Calculated properties

surface reaction SiH<sub>3</sub>SiH<sub>2</sub>SiH<sub>2</sub>_ads → SiH<sub>3</sub>SiH<sub>2</sub>_ads + SiH<sub>2</sub>_ads on tetragonal WSi<sub>2</sub>(112), Si termination by rev-vdW-DF2 (remark: not checked against measurements) → energy change of the surface reaction, each species adsorbed on its own -0.56 eV
Si–C bond cleavage in the SiC or SiCO cluster model Si(OH)<sub>3</sub>-CH(SiH<sub>3</sub>)<sub>2</sub> by HF<sub>2</sub>⁻ in aqueous solution, 3 added explicit waters, c(etchant) = 1 mol/L, along the associative path by r2SCAN-D4/SMD//B3LYP-D4 (remark: this method missed its lab check) → maximum Gibbs energy rise from the reactants or any minimum to a later transition state at 25 °C 104.1 kJ/mol, log10 of the reaction rate per bond in 1/s from the Eyring equation at 25 °C with 1 M etchant -5.4
orthorhombic HfO<sub>2</sub> (Pbcn, nonpolar) with cation substitution levels of 3.12% La and 3.12% Al and a compensating O-site vacancy fraction of 1.56%, fully relaxed Hf<sub>30</sub>LaAlO<sub>63</sub> supercell, one special quasi-random structure by HSE06 on r2SCAN+rVV10 geometries (remark: not checked against measurements) → highest occupied energy level vs. that of the polar Pca2_1 polymorph, aligned on the anions -0.20 eV, ΔE<sub>CBM</sub> vs polar Pca21 phase (anion alignment) -0.41 eV
3-atom Ru cluster supported on α-cristobalite SiO<sub>2</sub>(101) with a single-silanol density of 4.9 nm⁻², most stable flat-lying geometry by r2SCAN+rVV10 (remark: the flat form isn't level) → minimum intra-cluster Ru-Ru bond length 2.31 angstrom, shortest distance to a surface O atom 2.14 angstrom, Q<sub>Bader</sub> of the cluster 0.24 e, total Hirshfeld spin moment of the cluster 5.9 μ_B, cluster–support adhesion energy, E<sub>adh</sub> (gas-phase cluster fixed in the adsorbed geometry as reference, positive for binding) 1.36 eV
hexagonal La2O3 (P-3m1), interstitial Pt by r2SCAN with HSE06 band edges (remark: a lower state may be missing; an unsure finite-size correction) → ZPL position for electron capture by a center of charge +4 3.53 eV, reorganization energy for electron capture by the q = +4 defect 1.63 eV, average phonon energy for electron capture in charge state +4 55 meV, HR factor S, lower limit (e⁻ capture, charge state +4) 29.9, classical barrier height E<sub>b</sub> for radiationless electron capture at defect charge +4 0.55 eV, emission FWHM at 300 K for electron capture in charge state +4 0.79 eV
clean C54-TiSi<sub>2</sub>(001), reaction Si(nPr)(OMe)3 → C6H15O3Si* + H* (by C-H scission; Si(nPr)(OMe)3 = trimethoxy(propyl)silane), 1.57 nm² surface unit cell, gas-phase pressure of 10 Pa by transition-state theory on r2SCAN+rVV10 (remark: this method missed its lab check on sticking probabilities; a lower, reacted state exists; includes a rearrangement of the surface; the slab has a lower form; with estimated vibrations) → Arrhenius activation energy of the reaction from the adsorbed state at 250 °C 1.24 eV, log₁₀ of the Arrhenius prefactor for the surface reaction starting from the adsorbed state, in s⁻¹, at 250 °C 11.9, base-10 logarithm of the unimolecular rate constant from the adsorbed state in s⁻¹ at 250 °C 0.0
amorphous oxide of In and Zn in the atomic ratio 1:2, In atom (bonded to 5 O; 3.27 Å from the defect) at an O vacancy (charge +2; the missing O was bonded to 3 In and 1 Zn; nearest metals In at 2.3 Å, Zn at 2.5 Å, In at 2.7 Å, In at 3.2 Å and In at 3.3 Å) by r2SCAN meta-GGA (remark: not checked against measurements; a learned potential made the glass; without the cell's charged background, about 0.2 eV higher per unit of positive charge; with the core hole its sign may differ) → initial-state In 1s core-level shift (CLS) from the mean In binding energy in the defect-free film 0.16 eV, initial-state chemical shift of the In 1s XPS binding energy from the same atom's defect-free value 0.15 eV
the transition state of the gas-phase protolysis Ir(EtCp)(cod) + N2H4 → Ir(NH2NH)(cod) + EtCpH, singlet path; EtCpH: 1-ethylcyclopentadiene, cod: 1,5-cyclooctadiene by ωB97X-D3(BJ) → abs(ν<sub>imag</sub>) 689 1/cm, total Hirshfeld charge of the reactant 1 fragment 0.05 e
otherwise clean Si0.5Ge0.5(001)-2×1, strained to the lattice of Si (−2.0%), reaction Cl* + H* → HCl(g) (recombinative desorption) at the two atoms of one dimer (Ge-Cl and Ge-H), 2.36 nm² cell by transition-state theory on HSE06-D3(BJ)//r2SCAN+rVV10 (remark: r2SCAN+rVV10 missed its lab check on barriers; one random arrangement of the alloy; the products lie above the transition state; the reference surface relaxed to a lower form) → log10 of k in 1/s for the activated step at a temperature of 400 °C 0.8, log10 of k in 1/s for the activated step at a temperature of 600 °C 3.6, log10 of k in 1/s for the activated step at a temperature of 800 °C 5.4, log10 of k in 1/s for the activated step at a temperature of 1000 °C 6.7
amorphous Si<sub>36</sub>O<sub>75</sub>H<sub>6</sub> cell representing SiO<sub>2</sub> with one OH per six silicon atoms, reaction Si-O + HCl → Si-Cl + H-O of one molecule with one Si-O bond, for one 1.61 Å Si–O bond selected for low product energy, attacked Si coordinated by 4 O, leaving O by 2 Si, Si–O–Si angle 141° by rev-vdW-DF2 on r2SCAN+rVV10 geometries (remark: barely checked against measurements; the glass is a bond-switching model; probably about 0.2 eV too low, to judge by coupled cluster on molecules) → energy of the activated complex relative to the free gas and the bare glass 1.09 eV, activation energy E<sub>a</sub> from the lowest-energy pre-reaction state at the bond 1.21 eV
first transition state in the aqueous oxidation of the Si-H bond of SiH2F-H by peracetic acid, 3 further explicit waters, etchant at 1 mol/L, multistep oxidation; at this point: Si-O forms and H transfer by ωB97M-V/SMD//B3LYP-D4 → WBI(Si–H_leaving) 0.90, charge of the central Si in Knizia's intrinsic atomic orbital scheme 1.06 e, partial charge on the leaving hydrogen from intrinsic atomic orbital analysis -0.19 e, Si-O WBO (bond being formed) 0.26
ZrCp(NMe2)3 adsorbed on bare Si(100), with buckled dimers (p(2×2)), 0.85 intact molecules per nm² by r2SCAN+rVV10 (remark: partly dissociated, with a bond stretched by over 18%) → surface distortion energy 0.90 eV, molecular deformation energy on adsorption 2.89 eV, interaction energy of the deformed adsorbate and surface -7.35 eV, nonlocal dispersion component of E<sub>ads</sub> -0.91 eV